{"formula": "YRhGa intermetallic", "sg": "Pnma, orthorhombic", "xc": "r2SCAN meta-GGA", "remark": "metallic, and in good metals electrons carry most of the heat", "electronic thermal conductivity by Wiedemann Franz at 300 K [W/(m K)]": 15, "bulk over shear modulus": 4.05, "longitudinal sound speed [km/s]": 4.52, "transverse sound speed [km/s]": 1.95, "mean sound speed [km/s]": 2.20, "Debye temperature [K]": 246, "minimum lattice thermal conductivity [W/(m K)]": 0.66}
{"formula": "K2Li2SrF7", "sg": "C2/m", "xc": "r2SCAN meta-GGA", "electrons per atom (filled shells, K 3p)": 6.0, "band centre from the valence band top (filled shells, K 3p) [eV]": -9.44, "electrons per atom (filled shells, F 2p)": 5.7, "band centre from the valence band top (filled shells, F 2p) [eV]": -1.14}
{"formula": "Ba2Au7Ga2 intermetallic", "sg": "C2/m, monoclinic", "xc": "r2SCAN meta-GGA", "permittivity at 633 nm (ε1)": -2.4, "permittivity at 633 nm (ε2)": 16}
{"formula": "zirconium molybdenum boride (Zr2MoB6)", "sg": "P6/mmm, hexagonal", "xc": "r2SCAN meta-GGA", "interband ε2 (0.5 eV)": 51, "interband ε2 (0.75 eV)": 35, "interband ε2 (1 eV)": 26, "interband ε2 (1.25 eV)": 20, "interband ε2 (1.5 eV)": 21, "interband ε2 (2 eV)": 14}
{"formula": "CaCo2Si", "sg": "R-3m", "xc": "r2SCAN + SOC", "magnetic anisotropy constant [MJ/m³]": -0.58, "magnetic anisotropy energy [meV per magnetic atom]": -0.13, "spin magnetisation [T]": 0.50}
{"formula": "Nb2IrGa3 intermetallic", "sg": "P6_3/mmc, hexagonal", "xc": "r2SCAN meta-GGA", "interband ε2 (3 eV)": 19, "interband ε2 (5 eV)": 12}
{"formula": "CsK2Ga9 intermetallic", "sg": "I-4m2, tetragonal", "xc": "r2SCAN meta-GGA", "volume [Å³/atom]": 24.5}
{"formula": "Zr4Ni2Ga5 intermetallic", "sg": "P2/m, monoclinic", "xc": "r2SCAN meta-GGA", "reflectance (450 nm) [%]": 51, "reflectance (550 nm) [%]": 52, "reflectance (633 nm) [%]": 53, "reflectance (650 nm) [%]": 53}
{"formula": "Y3PdZn3 intermetallic", "sg": "Imm2, orthorhombic", "xc": "r2SCAN meta-GGA", "magnetic moment [μB/atom]": 0.07}
{"formula": "La2IrPd3Sb4", "sg": "P-4m2", "xc": "r2SCAN meta-GGA", "formation energy [eV/atom]": -0.87}
{"formula": "barium indium antimonide (BaIn2Sb2)", "sg": "P6_3/mmc, hexagonal", "xc": "r2SCAN+rVV10", "quadrupole coupling size (In) [MHz]": 163, "highest NQR line (In) [MHz]": 27.1, "field gradient Vzz (Sb) [×10²¹ V/m²]": -13.2, "field gradient's asymmetry (Sb)": 0.00, "quadrupole coupling size (Sb) [MHz]": 173, "highest NQR line (Sb) [MHz]": 52.0}
{"formula": "Fe4Zn5 intermetallic", "sg": "I4/mmm, tetragonal", "xc": "r2SCAN meta-GGA", "absorption of a small sphere in water (400 to 700 nm) [μm²/μm³]": 19, "absorption of a small sphere in water (700 to 1350 nm) [μm²/μm³]": 5.3}
{"formula": "Tl2UCl6", "sg": "C2/m", "xc": "r2SCAN+U", "sizes of spin moments (with spin-orbit coupling, U) [μB]": 1.76, "net spin moment (with spin-orbit coupling) [μB per formula unit]": 1.90}
{"formula": "Ti5PdZn2 intermetallic", "sg": "I4/mmm, tetragonal", "xc": "r2SCAN meta-GGA", "wavelength (dip in reflectance) [nm]": 520, "reflectance (dip in reflectance) [%]": 47}
{"formula": "C14H9ClN2O2S", "sg": "P-1, triclinic", "xc": "r2SCAN+rVV10", "hole mass (at 12° from [10−1]) [m_e]": 8.5, "hole mass (at 10° from b) [m_e]": 40}
{"formula": "FeHfF6", "sg": "P-1", "xc": "HSE06 hybrid DFT", "calculated least direct gap [eV]": 4.26, "calculated band gap with spin-orbit coupling [eV]": 4.21}